CrGa2 (P4/mmm)
functional: r²SCAN
single-crystal elastic constant C11: 191 GPa
single-crystal elastic constant C12: -17.4 GPa
single-crystal elastic constant C13: 41.1 GPa
single-crystal elastic constant C33: 149 GPa
single-crystal elastic constant C44: 73.6 GPa
single-crystal elastic constant C66: 15.8 GPa